Computed values

With DFT-r2SCAN, we obtain for a Zn atom (neighbours O at 1.81, 1.91 and 1.94 Å; nearest metal Zn at 2.97 Å; 2.58 Å from the defect) at interstitial H (charge +1; as a hydroxyl; nearest metals Ga at 2.5 Å, Ga at 2.5 Å, Zn at 2.6 Å, In at 2.9 Å and In at 3.2 Å) in amorphous InGaZnO4 with a low mass density of 4.75 g cm⁻³ (remark: such values missed their lab check; a learned potential made the glass; the structure isn't a minimum in HSE06) a ⁶⁷Zn NMR quadrupolar coupling parameter C_Q of 47.6 MHz and an asymmetry parameter η of the electric field gradient tensor of 0.77.